DFT results

Within OFR2, HfTa3O6 (R-3) (remark: doubtful: it includes the strain energy of another functional's geometry) is found to have a formation energy of -2.76 eV per atom. Within RPA@r2SCAN, Mo₂NiCo (P4/mmm) (remark: doubtful) is found to have a formation energy of 0.06 eV per atom. HfZr4Zn5 (P4/mmm) was studied in r2SCAN+SOC (remark: doubtful: it includes the strain energy of another functional's geometry), where its formation energy equals -0.31 eV per atom. ZnAuAg₃ (Cm) (ordered Cm structure with 56% unlike-atom pairs) was studied in HSE06 (remark: doubtful: it includes the strain energy of another functional's geometry), where its formation energy equals -0.06 eV per atom.